Relaxed structures from a DFT study of the step Hf-O-H* + Hf(NMe2)4 → Hf-O-Hf(NMe2)3* + HNMe2 (earlier: HfCl4 binds at O-H and loses Cl as HCl, then H2O replaces the grafted group's Cl with OH, releasing HCl (three times)) on α-cristobalite SiO2(101) with 4.9 single silanols per nm²

They can include metastable forms, forms that only their symmetry keeps from distorting, and reference structures, such as a clean host or a free molecule. Many lattices were held, and may come from another functional. Learned potentials proposed many of the starting structures, and made any amorphous part.

A slab (6 C, 35 H, 2 Hf, 3 N, 67 O and 32 Si atoms), relaxed in r2SCAN+rVV10 with the first 40 atoms held:
145
Lattice="12.8567 0 0 -2.0524 12.6918 0 0 0 25" pbc="T T F"
H 7.08 2.814 4.75
H 3.353 5.987 4.75
H -0.375 9.16 4.75
H 8.755 12.333 4.75
H 1.73 0.184 5.224
H 10.859 3.357 5.224
H 7.132 6.53 5.224
H 3.405 9.703 5.224
O 5.86 1.102 6.082
Si 6.589 2.542 6.105
O 2.133 4.275 6.082
Si 2.862 5.715 6.105
O 11.262 7.448 6.082
Si -0.866 8.888 6.105
O 7.535 10.621 6.082
Si 8.264 12.061 6.105
O 9.266 0.518 6.524
O 5.539 3.691 6.524
O 1.812 6.864 6.524
O 10.942 10.037 6.524
Si 2.254 0.294 6.593
O 0 2.816 6.648
Si 11.383 3.467 6.593
O 9.129 5.989 6.648
Si 7.656 6.64 6.593
O 5.402 9.162 6.648
Si 3.929 9.813 6.593
O 1.675 12.335 6.648
O 2.383 1.84 7.04
O 11.512 5.013 7.04
O 7.785 8.186 7.04
O 4.058 11.358 7.04
Si 5.232 0.017 7.095
Si 1.505 3.19 7.095
Si 10.634 6.363 7.095
Si 6.907 9.536 7.095
O 7.806 2.577 7.164
O 4.078 5.75 7.164
O 0.351 8.923 7.164
O 9.48 12.096 7.164
Si 9.108 1.72 7.601
O 10.409 2.676 7.617
Si 5.376 4.894 7.606
O 6.683 5.845 7.615
Si 1.647 8.062 7.598
O 2.952 9.017 7.618
Si 10.782 11.238 7.603
O -0.773 12.195 7.616
O 5.24 0.673 8.573
O 1.56 3.836 8.568
O 10.645 6.998 8.581
O 6.928 10.154 8.587
O 8.937 1.136 9.102
O 5.174 4.331 9.106
O 1.407 7.456 9.073
O 10.599 10.669 9.104
Si 4.588 0.4 10.021
O 0.121 2.136 9.951
Si 0.89 3.562 10
O 9.219 5.349 10.038
Si 10.011 6.762 10.045
O 1.812 11.645 9.976
O 5.53 8.469 10.053
Si 6.309 9.88 10.051
O -0.154 4.749 10.323
O 3.558 1.569 10.428
O 9.015 7.977 10.412
O 5.282 11.093 10.397
Si 9.448 1.361 10.623
Si 5.676 4.515 10.637
Si 1.954 7.623 10.586
Si -1.731 10.866 10.624
O 3.42 6.975 10.723
O 7.147 3.874 10.82
O -0.264 10.228 10.827
O 10.916 0.745 10.874
O 9.544 2.922 11.003
O 2.096 9.185 10.97
O -1.602 12.431 11.012
O 5.79 0.434 11.119
Si 12.469 1.114 11.107
O 2.034 3.581 11.14
Si 8.673 4.282 11.133
O 5.787 6.061 11.085
O 11.197 6.751 11.148
Si 1.29 10.579 11.091
Si 4.918 7.434 11.157
O 7.48 9.944 11.162
Si 5.071 12.29 11.445
Si 3.354 2.735 11.548
Si -0.353 5.861 11.485
O 8.4 0.564 11.58
O 4.653 3.696 11.588
O 0.928 6.847 11.575
Si 8.82 9.114 11.558
O 10.091 10.11 11.605
O 1.595 11.217 12.536
O -0.163 1.826 12.561
O 8.778 4.895 12.632
O 5.004 8.162 12.583
H 0.744 1.796 12.904
H -0.438 4.166 12.939
O -0.649 5.108 12.9
O 4.703 11.63 12.928
O 2.999 2.124 13.003
H 9.657 5.124 12.957
O 8.678 8.484 13.041
H 7.878 7.979 13.218
H 5.097 10.777 13.189
H 4.013 5.455 13.425
H 4.461 7.819 13.412
H 3.69 1.697 13.554
H 2.358 6.048 13.666
H -0.769 7.605 13.824
H -0.174 9.261 13.888
Hf 2.742 11.522 14.094
C 3.316 5.88 14.163
O 4.847 0.762 14.532
C -0.386 8.38 14.501
H 5.838 6.429 14.66
N 3.834 7.129 14.71
O 3.821 10.076 14.772
H 3.172 5.111 14.938
H 5.384 1.357 15.057
H 0.351 5.864 15.12
N 0.797 7.938 15.206
H -1.213 8.624 15.189
C 5.122 6.889 15.36
O 1.47 10.664 15.425
H 0.51 10.659 15.453
Hf 2.652 8.669 15.614
H 5.562 7.832 15.703
C 0.596 6.65 15.847
H 5.031 6.219 16.229
H 1.508 6.331 16.375
H -0.214 6.687 16.594
H 4.903 9.545 17.279
N 3.058 8.576 17.598
C 4.312 9.116 18.094
H 1.276 7.71 18.301
H 4.924 8.343 18.583
C 2.236 8.073 18.676
H 4.138 9.915 18.832
H 2.726 7.244 19.211
H 2.027 8.859 19.418

A slab (6 C, 35 H, 2 Hf, 3 N, 67 O and 32 Si atoms), relaxed in rev-vdW-DF2 with the first 40 atoms held:
145
Lattice="12.8567 0 0 -2.0524 12.6918 0 0 0 25" pbc="T T F"
H 7.08 2.814 4.75
H 3.353 5.987 4.75
H -0.375 9.16 4.75
H 8.755 12.333 4.75
H 1.73 0.184 5.224
H 10.859 3.357 5.224
H 7.132 6.53 5.224
H 3.405 9.703 5.224
O 5.86 1.102 6.082
Si 6.589 2.542 6.105
O 2.133 4.275 6.082
Si 2.862 5.715 6.105
O 11.262 7.448 6.082
Si -0.866 8.888 6.105
O 7.535 10.621 6.082
Si 8.264 12.061 6.105
O 9.266 0.518 6.524
O 5.539 3.691 6.524
O 1.812 6.864 6.524
O 10.942 10.037 6.524
Si 2.254 0.294 6.593
O 0 2.816 6.648
Si 11.383 3.467 6.593
O 9.129 5.989 6.648
Si 7.656 6.64 6.593
O 5.402 9.162 6.648
Si 3.929 9.813 6.593
O 1.675 12.335 6.648
O 2.383 1.84 7.04
O 11.512 5.013 7.04
O 7.785 8.186 7.04
O 4.058 11.358 7.04
Si 5.232 0.017 7.095
Si 1.505 3.19 7.095
Si 10.634 6.363 7.095
Si 6.907 9.536 7.095
O 7.806 2.577 7.164
O 4.078 5.75 7.164
O 0.351 8.923 7.164
O 9.48 12.096 7.164
Si 9.109 1.716 7.622
O 10.419 2.677 7.649
Si 5.377 4.889 7.627
O 6.692 5.847 7.648
Si 1.648 8.057 7.621
Si 10.783 11.234 7.625
O -0.763 12.195 7.648
O 2.961 9.019 7.65
O 5.239 0.681 8.586
O 1.564 3.848 8.577
O 10.64 7.012 8.592
O 6.93 10.166 8.597
O 8.928 1.114 9.128
O 5.163 4.309 9.134
O 1.402 7.442 9.106
O 10.582 10.654 9.134
Si 4.575 0.408 10.043
O 0.121 2.127 9.97
Si 0.88 3.573 10.016
O 1.809 11.634 10.003
O 9.211 5.35 10.067
Si 9.997 6.78 10.068
O 5.527 8.466 10.083
Si 6.295 9.896 10.066
O -0.189 4.759 10.328
O 3.52 1.577 10.443
O 8.982 7.997 10.432
O 5.242 11.11 10.394
Si 1.968 7.6 10.629
Si 9.462 1.341 10.656
Si 5.69 4.493 10.671
Si -1.725 10.846 10.662
O 7.16 3.817 10.846
O 3.438 6.928 10.767
O 10.93 0.691 10.905
O -0.259 10.169 10.851
O 9.597 2.913 11.029
O 2.138 9.171 11.023
Si 12.486 1.098 11.146
O 5.838 6.048 11.118
Si 1.296 10.56 11.132
O -1.553 12.419 11.053
O 5.772 0.469 11.164
O 2.022 3.62 11.176
Si 8.688 4.263 11.173
O 11.189 6.792 11.184
Si 4.941 7.419 11.211
O 7.462 9.998 11.198
Si -0.374 5.862 11.519
Si 5.053 12.297 11.477
O 8.402 0.561 11.635
Si 3.335 2.742 11.586
O 4.657 3.689 11.647
O 0.935 6.83 11.636
Si 8.791 9.13 11.603
O 10.091 10.108 11.67
O -0.155 1.824 12.61
O 1.576 11.209 12.592
O 8.78 4.863 12.691
O 5.033 8.135 12.654
O -0.704 5.088 12.932
H 0.763 1.792 12.958
O 2.953 2.122 13.047
H -0.485 4.135 12.962
H 9.67 5.086 13.023
O 4.678 11.613 12.965
O 8.61 8.489 13.092
H 5.085 10.752 13.218
H 7.75 8.065 13.265
H 4.485 7.771 13.516
H 3.651 1.697 13.613
H 4.088 5.383 13.565
H 2.422 6.018 13.725
H -0.778 7.543 13.928
H -0.166 9.208 13.968
Hf 2.718 11.517 14.162
C 3.367 5.851 14.266
O 4.809 0.769 14.602
C -0.38 8.329 14.598
H 5.898 6.384 14.797
N 3.893 7.118 14.785
O 3.814 10.076 14.85
H 5.347 1.366 15.143
H 3.18 5.11 15.072
H 0.346 5.8 15.214
N 0.808 7.882 15.302
H -1.206 8.587 15.296
C 5.169 6.878 15.474
O 1.449 10.646 15.502
H 0.48 10.65 15.534
Hf 2.663 8.648 15.698
H 5.618 7.831 15.802
C 0.6 6.59 15.947
H 5.047 6.229 16.365
H 1.515 6.261 16.479
H -0.218 6.634 16.698
H 4.902 9.591 17.363
N 3.08 8.558 17.689
C 4.316 9.149 18.185
H 1.321 7.622 18.398
H 4.956 8.395 18.69
C 2.274 8.026 18.772
H 4.11 9.954 18.921
H 2.801 7.212 19.315
H 2.034 8.813 19.518

A slab (6 C, 35 H, 2 Hf, 3 N, 67 O and 32 Si atoms), relaxed in PBEsol with the first 40 atoms held:
145
Lattice="12.8567 0 0 -2.0524 12.6918 0 0 0 25" pbc="T T F"
H 7.08 2.814 4.75
H 3.353 5.987 4.75
H -0.375 9.16 4.75
H 8.755 12.333 4.75
H 1.73 0.184 5.224
H 10.859 3.357 5.224
H 7.132 6.53 5.224
H 3.405 9.703 5.224
O 5.86 1.102 6.082
Si 6.589 2.542 6.105
O 2.133 4.275 6.082
Si 2.862 5.715 6.105
O 11.262 7.448 6.082
Si -0.866 8.888 6.105
O 7.535 10.621 6.082
Si 8.264 12.061 6.105
O 9.266 0.518 6.524
O 5.539 3.691 6.524
O 1.812 6.864 6.524
O 10.942 10.037 6.524
Si 2.254 0.294 6.593
O 0 2.816 6.648
Si 11.383 3.467 6.593
O 9.129 5.989 6.648
Si 7.656 6.64 6.593
O 5.402 9.162 6.648
Si 3.929 9.813 6.593
O 1.675 12.335 6.648
O 2.383 1.84 7.04
O 11.512 5.013 7.04
O 7.785 8.186 7.04
O 4.058 11.358 7.04
Si 5.232 0.017 7.095
Si 1.505 3.19 7.095
Si 10.634 6.363 7.095
Si 6.907 9.536 7.095
O 7.806 2.577 7.164
O 4.078 5.75 7.164
O 0.351 8.923 7.164
O 9.48 12.096 7.164
Si 9.112 1.719 7.622
O 10.417 2.679 7.635
Si 5.379 4.89 7.621
O 6.687 5.849 7.636
Si 1.648 8.061 7.609
O 2.959 9.017 7.64
Si 10.783 11.238 7.617
O -0.764 12.194 7.636
O 5.238 0.673 8.579
O 1.567 3.848 8.573
O 10.678 7.006 8.584
O 6.889 10.117 8.621
O 8.96 1.162 9.146
O 5.19 4.316 9.133
O 1.39 7.451 9.091
O 10.576 10.685 9.13
O 0.142 2.131 9.971
Si 0.9 3.569 10.016
O 9.173 5.362 9.986
Si 10.001 6.763 10.031
O 1.817 11.666 10.048
Si 4.617 0.421 10.053
Si 6.297 9.932 10.127
O 5.436 8.554 10.209
O -0.166 4.752 10.334
O 3.565 1.601 10.432
O 9.007 7.991 10.374
O 5.332 11.191 10.479
Si 1.926 7.629 10.612
Si 9.458 1.405 10.683
Si 5.674 4.52 10.677
Si -1.75 10.878 10.659
O 3.387 6.954 10.776
O -0.281 10.213 10.835
O 7.15 3.89 10.923
O 10.931 0.787 10.967
O 9.586 2.982 11.049
O 2.093 9.192 11.005
O 5.814 0.503 11.142
O 5.806 6.083 11.087
Si 1.265 10.587 11.139
O -1.593 12.438 11.078
Si 12.497 1.142 11.172
O 2.045 3.63 11.165
Si 8.689 4.33 11.154
O 11.155 6.735 11.18
Si 4.884 7.415 11.235
O 7.498 9.941 11.22
Si -0.382 5.851 11.511
Si 3.347 2.739 11.582
O 0.891 6.865 11.623
Si 8.83 9.08 11.578
Si 5.084 12.348 11.6
O 8.411 0.663 11.675
O 4.641 3.729 11.657
O 10.082 10.115 11.655
O -0.07 1.885 12.612
O 8.889 5.039 12.624
O 1.522 11.174 12.628
O 4.963 7.858 12.793
H 0.878 1.865 12.89
H -0.455 4.133 12.946
O -0.687 5.086 12.934
H 9.824 5.083 12.916
O 2.941 2.118 13.028
H 8.479 7.395 12.996
O 8.721 8.34 13.025
O 4.735 11.74 13.058
H 4.371 8.592 13.191
H 3.567 1.502 13.542
H 2.152 6.543 13.681
Hf 2.99 11.366 13.895
H 3.03 5.01 13.978
O 3.45 9.401 14.143
O 4.552 0.583 14.439
H 4.371 6.966 14.352
H 0.568 8.771 14.361
C 2.636 5.928 14.455
H 5.099 1.209 14.935
H -0.254 7.272 14.87
N 3.714 6.688 15.114
H 1.875 5.646 15.201
C 0.125 8.251 15.233
H 4.79 4.908 15.578
H -0.751 8.849 15.56
Hf 2.973 8.748 15.938
O 2.584 10.874 15.918
C 4.437 5.837 16.066
N 1.095 8.092 16.303
H 5.7 9.946 16.31
H 5.296 6.383 16.484
H 2.133 11.482 16.523
H 3.765 5.554 16.896
H 0.155 6.403 17.179
C 5.607 9.468 17.302
C 0.523 7.419 17.443
N 4.342 8.779 17.436
H 6.469 8.775 17.415
H -0.345 7.977 17.856
H 5.725 10.263 18.071
H 1.26 7.305 18.259
C 4.212 8.126 18.714
H 3.239 7.607 18.805
H 5.007 7.364 18.875
H 4.279 8.848 19.558
